Computed values

1. Ge, manganese substitutional, at the measured lattice, charge -1, spin 2, about Cs symmetry, nucleus: Mn with 4 Ge at 2.46 to 2.50 Å, part of the defect and with the most spin: DD-PBE0 on HSE06 geometries (remark: not checked against measurements) quadrupole coupling eQVzz/h of ⁵⁵Mn 41.8 MHz
2. Ga1 N1, manganese substituting for gallium, charge +1, spin 3/2, about Cs symmetry, nucleus: Mn with 4 N at 1.87 to 1.91 Å, part of the defect and with the most spin: HSE06 (remark: not checked against measurements) quadrupole coupling eQVzz/h of ⁵⁵Mn 73.6 MHz, field-gradient asymmetry η 0.86
3. anatase TiO<sub>2</sub> (I4<sub>1</sub>/amd), manganese substituting for titanium, charge 0, spin 3/2, about D2d symmetry, nucleus: Mn with 6 O at 1.89 to 1.90 Å, part of the defect and with the most spin: r²SCAN on HSE06 geometries (remark: not checked against measurements) quadrupole coupling eQVzz/h of ⁵⁵Mn -15.7 MHz